magnesium oxide MgO, N replacing O adjacent to a Mg vacancy defect, charge 0, spin 1/2, about Cs symmetry, nucleus: Mg with 5 O at 1.96 to 2.14 Å and 1 N at 2.10 Å, 2.1 Å from the atom with the most spin by PBEsol on HSE06 geometries (remark: this charge is never the stable one) → ²⁵Mg quadrupolar coupling constant CQ -4.81 MHz, Voronoi atomic spin population ρ 0.035 electrons